compound, symmetry, method, total magnetic moment per atom [μB/atom]
K3UV2Se6, C2/m, r2SCAN+rVV10, 0.58